Calculated properties

PaAg2Cs2Se4 (C2/m, monoclinic) by r2SCAN+rVV10 -> ⟨q_Bader⟩(Cs) 0.78 e, ⟨q_Bader⟩(Ag) 0.22 e, ⟨q_Bader⟩(Pa) 2.09 e, ⟨q_Bader⟩(Se) -1.02 e
Cu8Cs3Se6 (C2/m, monoclinic) by DFT (r2SCAN) -> ⟨q_Bader⟩(Cs) 0.77 e, ⟨q_Bader⟩(Cu) 0.35 e, ⟨q_Bader⟩(Se) -0.84 e